Calculated properties

Calculations on gaseous Mg(OAc)2 (name: bis(acetato)magnesium) with G0W0@ωB97X-D3(BJ)//ωB97X-D3(BJ) (remark: not checked against measurements) yield an IE of occupied level 8, numbered from the top with degenerate levels merged of 18.6 eV, an IE of occupied level 9, numbered from the top with degenerate levels merged of 24.3 eV, an IE of occupied level 10, numbered from the top with degenerate levels merged of 30.3 eV and an IE of occupied level 11, numbered from the top with degenerate levels merged of 33.4 eV. With DD-RSH-CAM, we obtain for a Ni_i center in trigonal yttrium oxide fluoride (remark: a lower state may be missing; a charge may not be stable; a further charge may be stable; this method missed its lab check) a lowest charge state that is stable of -2 e. With r2SCAN, we obtain for an O atom (bonded to 3 Ga; 2.99 Å from the defect) (the higher in shift of 2 such) at an O vacancy holding one H (charge +1; as H on metal; the missing O was bonded to 1 In and 2 Ga; nearest metals Ga at 2.0 Å, In at 2.1 Å, Ga at 3.0 Å, Ga at 3.1 Å and Ga at 3.6 Å) in amorphous In-Ga oxide (In:Ga = 1:5) (remark: not checked against measurements; a learned potential made the glass; without the cell's charged background, about 0.2 eV higher per unit of positive charge; with the core hole its sign may differ) an initial-state contribution to the O 1s binding energy shift from the average over O atoms in the defect-free film of 0.71 eV and an initial-state contribution to the O 1s binding energy shift, referenced to the same atom with no defect present of 0.08 eV. With harmonic transition-state theory on rev-vdW-DF2, we obtain for the reaction Mo(C6H6)(CO)3* + O* → Mo(cyclo[CCHCHCHCHCH])(CO)3* + OH* on Mo(110) (remark: this method missed its lab check on barriers; an adsorbate's ring lies on the surface, and has nearly left its metal) a log10(k_rev/s⁻¹) at 300 °C, per site at unit coverages of 0.5.